Calculated properties

[r2SCAN+rVV10] Ca-doped SrTiO3 perovskite (4 Ca replacing Sr per 8 f.u.), (110)-oriented film, +2% biaxial epitaxial strain, one SQS supercell, P1 symmetry, apc ≤ bpc (remark: not checked against measurements; the perovskite cell's tilts and polarity may come from its cation order; for one orientation of the dopants): mean bond angle at the anions that join octahedra = 161.1 degrees, largest deviation of a cell angle from 90° = 1.8 degrees
[PBEsol] perovskite SmAlO3, stress-free, space group Pnma, pseudocubic axes a ≤ b ≤ c (remark: not checked against measurements): mean bond angle at the anions that join octahedra = 157.8 degrees, largest deviation of a cell angle from 90° = 0.3 degrees
[PBEsol] perovskite modification of PbTiO3, equilibrium P4mm lattice, pseudocubic axes a, b, c from shortest to longest (remark: not checked against measurements; functionals give different forms of the perovskite cell): mean bond angle at the anions that join octahedra = 165.2 degrees
[LDA] perovskite modification of SrTiO3, equilibrium I4/mcm lattice, pseudocubic axes a, b, c from shortest to longest (remark: not checked against measurements): mean bond angle at the anions that join octahedra = 171.8 degrees